Simulation summary

- MoF5(ads) → MoF4(ads) + F(ads) on Mo(110) at a C2H5 precoverage of 3.6 nm⁻², 1.12 nm² cell: optB88-vdW//rev-vdW-DF2 (remark: the same calculation in rev-vdW-DF2 missed its lab check on clean surfaces' barriers; it may split as it lands) activation barrier from the adsorbed reactant 0.34 eV
- hydrated HF2⁻ cleaving the Ge-Ge bond of Ge(OGeH3)(GeH3)2-GeH3, a cluster model of Ge under its native oxide, 3 further explicit waters, etchant at 1 mol/L, direct path with no adduct: ωB97M-V/SMD//B3LYP-D4 (remark: this method missed its lab check; ωB97M-V's barriers for Ge and SiGe are far above those from measured etch rates) Gibbs energy barrier at 25 °C (largest rise from the reactants or any minimum reached first) 122.7 kJ/mol, log10 of the Eyring rate per bond in s⁻¹ (25 °C, 1 mol/L of etchant) -8.7, log10 of the second-order Eyring rate constant per bond in L mol⁻¹ s⁻¹ (25 °C, dilute limit) -8.7
- a (001) superlattice of rock-salt MgO and ZnO, 3 and 1 cation planes in turn, stress-free, space group P4/mmm, pseudocubic axes a ≤ b, single domain at 0 K and fixed strain: DFT (LDA) (remark: not checked against measurements; r2SCAN+rVV10 misses the rise in permittivity seen in real (Be,Mg)O films) mean static permittivity 11.9, static permittivity normal to the layers 11.5, static permittivity along a 12.2, static permittivity along b 12.2, static permittivity along c 11.5
- rhodium silicide RhSi (#198), B20 structure, in tension along [110], other stresses relaxed: DFT-r2SCAN Young's modulus (at small strain) 259 GPa
- Hf0.25Zr0.75O2:Sc (Pca2₁, 6.25% cation-site substitution, 1.56% of O sites vacant for charge balance), stress-free, one quasi-random Zr23Hf7Sc2O63 cell, uniform polarization reversal through the tetragonal structure: HSE06 on r²SCAN+rVV10 geometries calculated band gap (at the transition state) 5.5 eV
- (0001) face of 4H-SiC fully covered with OH, one on each surface Si atom, ordered monolayer of the aminosilane C12H29NSi (O-H* + R-SiMe2(NMe2) → O-SiMe2R* + HNMe2, R = octyl), 2.44 molecules per nm², 1 per cell: BEEF-vdW on rev-vdW-DF2 geometries (remark: not checked against measurements; on the hexagonally stacked one of this polytype's two terraces) reaction energy per molecule (from the uncoated surface and the gas, negative if favourable) -0.24 eV
- gaseous TaBr5, name: tantalum pentabromide: binary-encounter-Bethe (BEB) theory on G0W0 levels//ωB97X-D3(BJ) (remark: not checked against measurements) electron-impact ionization rate coefficient (Maxwellian electrons, kT = 2 eV) 8.4e-16 m³/s, electron-impact ionization rate coefficient (Maxwellian electrons, kT = 3 eV) 7.1e-15 m³/s, electron-impact ionization rate coefficient (Maxwellian electrons, kT = 5 eV) 4.4e-14 m³/s, electron-impact ionization rate coefficient (Maxwellian electrons, kT = 10 eV) 2.1e-13 m³/s
- decomposition of SiHI2* to SiI2* + H* on Ru/Si-terminated RuSi(110) in the CsCl structure type, preloaded with 14.4 F/nm², 0.97 nm² cell: harmonic transition-state theory on RPBE//rev-vdW-DF2 (remark: the surface itself rearranges; the layer rearranges into a lower form than its reference; an adsorbed state may be short-lived; the layer has a lower arrangement that the search missed; the search may have missed a lower arrangement of the layer; may include a further rebuilding of the surface; the layer is metastable; only an estimate, as no saddle converged; may be too fast, as any rise to the separated fragments isn't counted) log10 of the backward rate constant in s⁻¹ (300 °C, per site at unit coverages) 6.1
- amorphous oxide of In and Ga in the atomic ratio 1:2, O atom (bonded to 2 In and 1 Ga; 2.47 Å from the defect) at an O vacancy (charge +2; the missing O was bonded to 2 In and 1 Ga; nearest metals Ga at 2.2 Å, In at 2.5 Å, Ga at 2.5 Å, In at 2.9 Å and In at 3.5 Å): DFT-r2SCAN (remark: not checked against measurements; a learned potential made the glass; without the cell's charged background, about 0.2 eV higher per unit of positive charge; with the core hole its sign may differ) initial-state O 1s binding-energy shift (relative to its element's mean in the defect-free film) -0.35 eV, initial-state O 1s binding-energy shift (relative to the same atom without the defect) 0.54 eV
- polar orthorhombic (Pca21) ZrO2 with In on 6.25% of the cation sites and compensating vacancies on 1.56% of the O sites, (001) film at -2% biaxial strain, one quasi-random Zr30In2O63 cell, uniform polarization reversal with oxygen crossing the cation planes, through Pbcm: r²SCAN+rVV10 (remark: not checked against measurements) switching barrier 132.2 meV per formula unit, energy of the reversed state relative to the start, with the dopants left in place 10.0 meV per formula unit, spontaneous polarization (half the charge switched along c) 65.9 μC/cm²
- OH-terminated amorphous InGaZnO4 (6.9 OH nm⁻²), surface O atom (bonded to H and Ga, and to Ga of the adsorbate; donating an H bond to O; 1.7 Å below the adsorbate-free surface's top heavy atom) beside the adsorbed product of the step O-Ga(NMe2)2* + H2O → O-Ga(NMe2)(OH)* + HNMe2 (earlier: Ga(NMe2)3 monomer binds at O-H and loses NMe2 as HNMe2), coverage 0.86 per nm²: PBEsol ΔSCF on r²SCAN+rVV10 geometries (remark: its lab check passed, but had no case like this; one small patch, and a learned potential made the glass; the surface is metastable, as it has a lower form; the product may have lower forms) core-level O 1s binding energy (from the vacuum level of the adsorbate-free surface, calibrated to one measured line) 536.15 eV, core-level O 1s binding-energy shift (relative to the substrate's own line) 1.50 eV
- unpassivated germanium (100) in the p(2×2) tilted-dimer structure, C atom (bonded to 3 H and C; one of 3 alike) of intact adsorbed dicobalt hexacarbonyl tert-butylacetylene, coverage 0.78 per nm²: PBEsol ΔSCF on r²SCAN+rVV10 geometries (remark: its lab check passed, but had no case like this; partly dissociated, with a bond stretched by over 18%) core-level C 1s binding energy (from the vacuum level of the adsorbate-free surface, calibrated to one measured line) 288.79 eV
- the gas-phase protolysis PtF6 + HI → PtF5I + HF: transition-state theory with Eckart tunneling on ωB97M-V//ωB97X-D3(BJ) (remark: this method missed its lab check on rates; in ωB97M-V at 300 °C it's limited by collisions, so only an upper bound; one step's saddle wasn't found in DFT; overstated, as the saddle lies below the reactants; strong spin-orbit coupling is left out) log10 of the reaction probability per collision (100 °C, high-pressure limit) 0.0, log10 of the reaction probability per collision (200 °C, high-pressure limit) 0.0, log10 of the reaction probability per collision (300 °C, high-pressure limit) 0.0, log10 of the reaction probability per collision (400 °C, high-pressure limit) 0.0
- 2H-AlN, scandium-for-aluminum substitution complexed with a vacant nitrogen site, in its lowest form at each charge: DFT-HSE06 (remark: not checked against measurements) relaxation volume (charge +1, Fermi level at the valence band top) 4.5 Å³, relaxation volume (charge +1, Fermi level at the conduction band bottom) 11.5 Å³, slope of the formation energy with tensile biaxial strain in the (001) plane (charge +1, Fermi level at the valence band top) -48 meV/%, slope of the formation energy with tensile strain under uniaxial stress along [100] (charge +1, Fermi level at the valence band top, minimum over orientations) -27 meV/%, slope of the formation energy with tensile strain under uniaxial stress along [100] (charge +1, Fermi level at the valence band top, maximum over orientations) 4 meV/%
- cubic SrTiO3 (Pm-3m) with Ce/(Ce+Sr) = 6.25% (1.0×10²¹ cm⁻³), periodic array of neutral dopants, at the undoped r2SCAN lattice, no spin-orbit coupling: TASK on r²SCAN geometries (remark: not checked against measurements; forms that distort the whole host were lower) calculated mean energy of the majority-spin impurity band in the gap (above the valence band edge) 2.41 eV, calculated bottom of the majority-spin impurity band in the gap (above the valence band edge) 2.38 eV, calculated top of the majority-spin impurity band in the gap (above the valence band edge) 2.41 eV, filling of the majority-spin impurity band in the gap 100 %, share on Ce of the majority-spin impurity band in the gap 94 %, share on Ce's neighbors of the majority-spin impurity band in the gap 1 %
- tetragonal perovskite BaTiO3, lithium interstitial defect, in the growth that favours it most, with chemical potentials relative to the elements of -0.43 eV for Li: r²SCAN with HSE06 band edges + a hydrogenic model with r²SCAN's band mass (remark: the perfect host is probably unstable at 0 K; a lower state may be missing; not checked against measurements) formation energy with Fermi level at valence band top (charge 0) 1.08 eV
- atomistic model 2 of SiO2 on the (111) surface of silicon, Si atom (bonded to 1 O at 1.56 Å and 3 Si at 2.39 to 2.44 Å; 1.6 Å from the defect's centre; 0.8 Å into the Si from the interface) at an O dangling bond (backed by one Si) (charge 0; spin moment 1 μB; 0.7 Å into the amorphous SiO2 from the interface) in a stack: DFT-HSE06 (remark: one small model of the interface; not converged with the cell's size) intrinsic-atomic-orbital (IAO) charge of Si (ground state) 0.70 e
- rhombohedral LaAlO3 (R-3c), Co on Al's site, net spin 0 μB at charge 0 and 1 μB at charge -1, in a metastable form at charge -1: HSE06 + one-dimensional multiphonon theory (remark: a lower electronic state was found; other routes probably dominate; such values missed their lab check badly, and real capture can be far faster) direct multiphonon capture cross-section at 300 K (hole capture at charge -1) 5.7e-23 cm², direct multiphonon capture cross-section at 150 K (hole capture at charge -1) 1.5e-23 cm², direct multiphonon capture cross-section at 450 K (hole capture at charge -1) 4.1e-22 cm², direct multiphonon capture coefficient at 300 K (hole capture at charge -1) 4.1e-16 cm³/s, activation energy of the capture cross-section near 300 K (hole capture at charge -1) 0.10 eV
- HfO2:Be (Pca2₁, 3.12% cation-site substitution, 1.56% of O sites vacant for charge balance), (111) film at 0% biaxial strain, one quasi-random Hf31BeO63 cell, uniform polarization reversal through the tetragonal structure: DFT (LDA) (remark: not checked against measurements; the tetragonal structure is distorted) switching barrier 52.2 meV per formula unit, energy of the reversed state relative to the start, with the dopants left in place 4.4 meV per formula unit, spontaneous polarization (half the charge switched along c) 53.2 μC/cm²
- baddeleyite (ZrO2), carbon-for-oxygen substitution complexed with a silicon-for-zirconium substitution, charge +1, spin 1/2, on the O site with 4 Zr at a mean 2.21 Å, about C1 symmetry, nucleus: Zr with 7 O at 2.02 to 2.31 Å, 3.21 Å from the atom with the most spin: PBEsol on HSE06 geometries (remark: this charge is never the stable one; the isotropic part is numerically unsure by about 3 MHz; the isotropic part lacks core polarization) isotropic ⁹¹Zr hyperfine coupling a -10.9 MHz
- ordinary Si–O bond near the interface between the SiO2 film and the polar surfaces of Al0.25Ga0.75N, 1.4 Å into the amorphous SiO2 from interface 2, the N face, (000-1), of Al0.25Ga0.75N against SiO2, total charge 0, reaction: Si-O + H2 → Si-H + H-O: DFT-r2SCAN (remark: one path at one site in one model; the bonds that change differ from those named; the products have a lower arrangement; not checked against measurements) energy of the final state relative to the neutral site alone and H2 in the gas 1.81 eV
- surface dissociation step AlH2Cl* + * → AlH2* + Cl* on Al/Ru-terminated RuAl(110): harmonic transition-state theory on rev-vdW-DF2 (remark: this method missed its lab check on barriers) log10 of the forward rate constant in s⁻¹ (200 °C) 1.4, log10 of the forward rate constant in s⁻¹ (300 °C) 3.3, log10 of the forward rate constant in s⁻¹ (400 °C) 4.7, log10 of the backward rate constant in s⁻¹ (300 °C, per site at unit coverages) 10.7, log10 of the reaction probability per collision from the gas (300 °C) 0.0
- near-interface V_N–F defect in the SiO2/GaN(1-100) stack, 0.5 Å into the GaN from interface 1: DFT-HSE06 (remark: one site in one model) net spin moment (charge state +2) 0.00 μB, length of the F atom's shortest bond, to Si (charge state +2) 1.770 Å, intrinsic atomic orbital (IAO) charge of the F atom (charge state +2) -0.46 e
- β-phase Ga2O3 (010) facet with a hydroxyl layer of 5.8 terminally bound and 5.8 bridge-bonded OH per nm², O atom (in C5H7O2; bonded to C, and to Ga of the surface; accepting an H bond from O) of reacted acetylacetone (enol) (split into C5H7O2 (on Ga) and H (on O)), coverage 0.73 per nm²: r²SCAN+rVV10 (remark: other products may be lower) bond length O-C 1.28 Å, bond length O-Ga (to the surface) 2.04 Å, hydrogen-bond length from H to its acceptor (accepted from O) 2.13 Å, height above the adsorbate-free surface's top heavy atom -0.3 Å